DFT results

α-cristobalite SiO2(101) with 4.9 single silanols per nm², reaction O-Si(SiCl3)Cl2* + H2O + H2O → O-Si(SiCl3)Cl(OH)* + HCl + H2O (co-reactant's ligand exchange; following O-H* + Si2Cl6 → O-Si(SiCl3)Cl2* + HCl; the grafted Si is bonded to one O of the surface; SiCl3 = trichlorosilyl), 1.63 nm² cell; rev-vdW-DF2//r2SCAN+rVV10 (remark: r2SCAN+rVV10 missed its lab check on barriers); ΔE‡ (from the adsorbed state): 0.64 eV; ΔE‡ measured from the infinitely separated reactants: -0.48 eV; activation energy of the reverse reaction starting from the adsorbed products: 0.20 eV; overall reaction barrier, maximum energy rise from any state to a subsequent state, including product desorption: 1.19 eV
bare Mo(110) surface, reaction C5H14NSi* + H2O → SiMe3(NMe2) + OH* at a full inhibitor layer of (dimethylamino)trimethylsilane (bound by SiMe3(NMe2) → SiC5H14N* + ½ H2; 2.0 per nm²), A = 1.54 nm² per cell; r2SCAN+rVV10 (remark: this method missed its lab check on layers' densities and losses; includes a rearrangement of the surface); barrier height measured from the adsorbed state: 0.58 eV
amorphous HfO2 film surface with an areal OH density of 6.7/nm², reaction O-H* + Ru(tmm)(CO)3 → O-Ru(CO)3(tmm·H)* (Ru(tmm)(CO)3 = tricarbonyl(trimethylenemethane)ruthenium), A = 1.19 nm² per cell; optB88-vdW//r2SCAN+rVV10 (remark: r2SCAN+rVV10 missed its lab check on barriers; one patch of a glass that a learned potential made); barrier height measured from the adsorbed state: 1.20 eV; transition-state level, with the zero of energy at the separated reactants: 0.26 eV
Si(110), with one H on each top Si atom, etch step (*Si)(*SiH)SiF2 + HCl(g) → (*SiH)SiClF2 + *SiH (HCl breaking the Si-Si back bond; once the site has reacted with 1 HF), 1.25 nm² cell; HSE06-D3(BJ)//r2SCAN+rVV10 with a ωB97M-V cluster correction (remark: r2SCAN+rVV10 missed its lab check on barriers); barrier height ΔE‡ above the adsorbed pre-reaction complex: 2.09 eV; transition-state energy minus the sum of the isolated reactant energies: 1.87 eV; reverse barrier height: 3.44 eV
bare monoclinic WO3(001), reaction SiMe3(NMe2) → SiMe3* + NMe2* (dissociative adsorption), 1.08 nm² cell; RPBE//r2SCAN+rVV10 (remark: r2SCAN+rVV10 missed its lab check on barriers; the path was followed in a higher electronic state); ΔE‡ (from the adsorbed state): 1.81 eV; ΔE‡ measured from the infinitely separated reactants: 3.04 eV; energetic span of the reaction path (largest rise from any state to a later one): 3.04 eV
hydrogenated amorphous silicon, with 10% H (modelled as H12Si108), reaction Si-Si + NH3 → Si-NH2 + H-Si of one molecule with one Si-Si bond, at one 2.49 Å bond picked for a low transition state, with the attacked Si bonded to 4 Si, and the leaving Si to 4 Si at angles of 82°, 111° and 132° to the bond; r2SCAN on r2SCAN+rVV10 geometries (remark: barely checked against measurements; a learned potential made the glass; probably about 0.2 eV too low, to judge by coupled cluster on molecules; the highest of 2 saddles); activation energy relative to the molecule's lowest-energy state next to the bond: 0.48 eV
fluorosilicate glass (SiOF) with 7% F (modelled as Si36F8O68), reaction Si-O + H2O → Si-OH + H-O of one molecule with one Si-O bond, at the bond with the lowest transition state found; PBE0-D3(BJ) on r2SCAN+rVV10 geometries (remark: barely checked against measurements; the glass is a bond-switching model; probably about 0.2 eV too low, to judge by coupled cluster on molecules); activation energy relative to the molecule's lowest-energy state next to the bond: 0.87 eV
bare AlN(10-10) surface, etch step *AlCl2 + Cl2(g) → *AlCl2-Cl + Cl (on 1 Al and 1 N) (Cl2 splitting its Cl-Cl bond; once the site has reacted with 2 Cl2), surface area of 0.93 nm² per cell; RPBE//r2SCAN+rVV10 (remark: not checked against measurements; a barrierless path may exist; a higher saddle may lie on the way; a lower path may exist; the saddle covers only a later part of the step); activation energy from the initial state: 0.12 eV; relative energy of the transition state, with the separated reactants as zero: -2.13 eV